DFT results

Crystal, Space group, System, Method, Remark, γ_surf [J/m²]
FePd3 (11-20) surface, R-3m, 8.2-Å-thick slab, DFT-PBEsol, -, 2.05
Pb5SSe3Te (100) surface, I4mm, 8.7-Å-thick slab, PET-OMat-S (machine-learned potential), -, 0.19
Pt2Ni3Al5, P4/mmm, "(101) surface, 11.6 Å film", PET-OMAD-S (machine-learned potential), -, 2.08
Pd3In, Pmmn, "(100) surface, 6.9 Å film", PET-OMat-S (machine-learned potential), -, 1.10
ZrIrGa2 (110) surface, Cmcm, 7.7-Å-thick slab, DFT-PBEsol, -, 2.17
CsCo2S2 (100) surface, I4/mmm, 5.6-Å-thick slab, DFT-r2SCAN, doubtful: it includes the strain energy of another functional's geometry, 0.67
MgAl2GeO6, C2/c, "(001) surface, 10.0 Å film", DFT-r2SCAN, doubtful: it includes the strain energy of another functional's geometry, 1.15
Sr2IrGe (110) surface, Amm2, 9.5-Å-thick slab, DFT-PBEsol, -, 0.82